Computed values

When stepped Mo(321) with one Mo atom at a depth of 0.7 Å replaced by Pd is calculated with rev-vdW-DF2, the height of Pd above the clean surface's top atoms is -0.71 Å, the displacement of Pd from the lattice site is 0.05 Å, the distance from Pd to the nearest Mo is 2.66 Å, the Bader charge of Pd is -0.75 e and the largest displacement of a host atom is 0.13 Å.
When the Pd_Ir defect 0.6 Å beneath the Si-terminated (011) surface of IrSi (b < a < c setting) is calculated with rev-vdW-DF2, the height of Pd above the clean surface's top atoms is -0.48 Å, the displacement of Pd from the lattice site is 0.11 Å, the distance from Pd to the nearest Si is 2.44 Å, the distance from Pd to the nearest Ir is 2.80 Å, the Bader charge of Pd is -0.55 e and the largest displacement of a host atom is 0.08 Å.
When Pd in place of one Cu atom 3.6 Å below the Cu(100) surface is calculated with rev-vdW-DF2, the height of Pd above the clean surface's top atoms is -3.53 Å, the displacement of Pd from the lattice site is 0.03 Å, the distance from Pd to the nearest Cu is 2.58 Å, the Bader charge of Pd is -0.38 e and the largest displacement of a host atom is 0.07 Å.
We ran rev-vdW-DF2 on a single Pd-for-Co substitution 3.0 Å under the mixed Co–Si termination of CoSi(100) and found that its height of Pd above the clean surface's top atoms is -3.00 Å, its displacement of Pd from the lattice site is 0.06 Å, its distance from Pd to the nearest Si is 2.42 Å, its distance from Pd to the nearest Co is 2.70 Å, its Bader charge of Pd is -0.83 e and its largest displacement of a host atom is 0.21 Å.